Calculations on a Zn atom (bonded to 4 O; 3.02 Å from the defect) at an O vacancy holding two H (charge +2; as one H on metal and a hydroxyl; the missing O was bonded to 4 Zn; nearest metals Zn at 1.9 Å, Zn at 2.0 Å, Zn at 2.4 Å, Zn at 2.7 Å and Zn at 3.5 Å) in amorphous oxide of Ga and Zn in the atomic ratio 1:5 with DFT-r2SCAN (remark: such values missed their lab check; a learned potential made the glass) yield an electric quadrupole interaction constant C_Q(⁶⁷Zn) of 17.4 MHz and a quadrupolar asymmetry of 0.37. Calculations on a Zn atom (bonded to 5 O at 1.94 to 2.40 Å) in amorphous Ga-Zn oxide (Ga:Zn = 1:2) (defect-free, quenched sample 3) with HSE06 on r2SCAN geometries (remark: such values missed their lab check; a learned potential made the glass) yield an electric quadrupole interaction constant C_Q(⁶⁷Zn) of -23.2 MHz.